First-principles data

crystal; symmetry; case; functional; remark; N(E) within ~0.2 eV of EF [states/eV per atom]
TaFeB; P-62m; (10-10) surface, 20.5 Å film; hybrid DFT (HSE06); doubtful: the cells may be in different spin or electronic states, so their differences needn't come from the stated change; 0.427
Al2PtSr; R-3m; (11-20)-oriented surface, 10.8 Å thick film; hybrid DFT (HSE06); doubtful; 0.456
Ag3O4; -; thin (010)-oriented layer, ~9 Å thick, outermost O replaced by S; DFT (LDA); -; 0.436
MoCo3Al2; P4/mmm; (101) surface, 10.5 Å film; BLYP; -; 0.777